Formula	Space group	Case	Theory	Remark	Electronic density of states near the Fermi level (within about 0.2 eV) [states/eV per atom]	E<sub>strained</sub> − E<sub>unstrained</sub> [meV per atom]
Pt-Au compound PtAu	P-6m2	+1.5% biaxial strain in the (0001) plane	r²SCAN	doubtful	0.499	6.527